Calculated properties

Q: What does HSE give for a P atom occupying a Si lattice site neighboring a Ge atom occupying a Si lattice site (PSi–GeSi) in alpha-quartz silica (charge 0, spin 1/2, about C1 symmetry, nucleus: O with 1 P at 1.49 Å and 1 Ge at 2.12 Å, 2.12 Å from the atom with the most spin) (remark: this charge is never the stable one)?
A: The principal component of A(¹⁷O) with the smallest absolute value is -155 MHz, the ¹⁷O A-tensor eigenvalue of intermediate magnitude is -155 MHz, the largest-magnitude principal value of the ¹⁷O hyperfine tensor is -218 MHz and the core correction A1c to the ¹⁷O Fermi-contact hyperfine coupling is 14.7 MHz.

Task: estimate the HSE result for a Mn atom occupying a Hf lattice site (MnHf) in m-hafnium oxide (charge -2, spin 5/2, about C1 symmetry, nucleus: O with 2 Hf at 1.98 to 2.05 Å and 1 Mn at 2.11 Å, 2.11 Å from the atom with the most spin).
Answer: principal component of A(¹⁷O) with the smallest absolute value -6.26 MHz, ¹⁷O A-tensor eigenvalue of intermediate magnitude -6.81 MHz, largest-magnitude principal value of the ¹⁷O hyperfine tensor -9.62 MHz and core correction A1c to the ¹⁷O Fermi-contact hyperfine coupling 0.61 MHz

Q: What does HSE give for the Al vacancy neighboring a Ge atom occupying an Al lattice site (VAl–GeAl) in alpha-alumina (charge +1, spin 3/2, about C3 symmetry, nucleus: O with 4 Al at 1.84 to 2.02 Å, 2.74 Å from the atom with the most spin, mean of 3 alike) (remark: a state with opposed spins is lower; the ground state is unsure)?
A: The principal component of A(¹⁷O) with the smallest absolute value is 0.04 MHz, the ¹⁷O A-tensor eigenvalue of intermediate magnitude is 0.54 MHz, the largest-magnitude principal value of the ¹⁷O hyperfine tensor is -3.14 MHz and the core correction A1c to the ¹⁷O Fermi-contact hyperfine coupling is 0.95 MHz.